Al1 Si2 Y1(10-11) (space group P-3m1), 16.9 Å film | PBEsol | E_vac − EF: 4.2 eV
Fe2 Ni1 Pd3, film with its surfaces parallel to the (100) planes, about 12 Å thick ({112} on the underlying tetragonal axes) | BLYP | E_vac − EF: 3.8 eV
Pd5 Se2 Sn1, nanosheet | r2SCAN | E_vac − EF: 5.0 eV
Mn2 Ta3 W1, film with its surfaces parallel to the (101) planes, about 12 Å thick ({310} on the underlying cubic axes), with Co for the outermost Mn | r2SCAN (remark: doubtful: a missing or small moment may come from starting with too little spin, or none) | E_vac − EF: 4.3 eV
La3GaSi (space group P21/m), (010) surface, 9.7 Å film | r2SCAN | E_vac − EF: 3.1 eV
Ge1 Ir1 Zn2, film with its surfaces parallel to the (0001) planes, about 8 Å thick (on the ordered crystal's own axes) | LDA | E_vac − EF: 4.2 eV
Ag3 Au1 Ba3, film with its surfaces parallel to the (100) planes, about 11 Å thick (on the ordered crystal's own axes) | HSE06 (remark: doubtful: this k-mesh is coarse for a metal) | E_vac − EF: 2.5 eV
Cu7 In6(10-11) (space group R-3m), 8.9 Å film | HSE06 | E_vac − EF: 4.2 eV
Ir1 Mn1 Ti4, film with its surfaces parallel to the (110) planes, about 8 Å thick, with Cu for the outermost Ir | HSE06 | E_vac − EF: 4.2 eV
Ir1 Nb1 Ti1 V1(110) (space group F-43m), 10.9 Å film | HSE06 | E_vac − EF: 4.5 eV
PdSnS (space group Pca21), (010) surface, 6.1 Å film | SCAN+rVV10 | E_vac − EF: 4.0 eV
Mn1 Ti1 V2(100) (space group Immm), 8.8 Å film | LDA | E_vac − EF: 3.7 eV
SrZn2Sn2 (space group P21/m), (100) surface, 4.7 Å film | PBEsol | E_vac − EF: 3.8 eV
Ni2 Sc2 Zr3(001) (space group C2/m), 15.0 Å film | PBEsol | E_vac − EF: 3.1 eV
ordered Mg₂Si₀.₂₅Sn₀.₇₅, film with its surfaces parallel to the (111) planes, about 12 Å thick, with Zn for the outermost Mg | HLE16 (remark: doubtful) | E_vac − EF: 5.1 eV
Au1 La4 Ru1(001) (space group C2/c), 12.2 Å film | vdW-DF2 | E_vac − EF: 2.1 eV
Co5 Mo1 Ti6(001) (space group Immm), 18.8 Å film | r2SCAN (remark: doubtful) | E_vac − EF: 4.3 eV
Ag1 Pd1 Zr1(10-10) (space group P6₃/mmc), 12.3 Å film | r2SCAN | E_vac − EF: 3.3 eV
Ag4 Ge2 Sr1(100) (space group Cmmm), 8.8 Å film | HISS | E_vac − EF: 3.7 eV
ordered Hf₀.₈Ti₀.₂N(001) (space group I4/m), 8.9 Å film | r²SCAN+SOC | E_vac − EF: 2.0 eV
Al1 Ni1 W1(100) (space group Cmmm), 8.1 Å film | SOGGA | E_vac − EF: 4.5 eV
ordered Zr₂.₅Ti₀.₅Zn₂(110) (space group P4/mmm), 9.2 Å film | HSE06 | E_vac − EF: 4.1 eV
Ge1 Ru2 Ta1, film with its surfaces parallel to the (100) planes, about 8 Å thick (on the ordered crystal's own axes), with Os for the outermost Ru | PBEsol | E_vac − EF: 4.7 eV
SnSb3Te6, Cl substituting for Te (site 3 of 6) in a sheet, 1 in 12 | r²SCAN+D3(BJ)-ATM (remark: doubtful) | E_vac − EF: 4.9 eV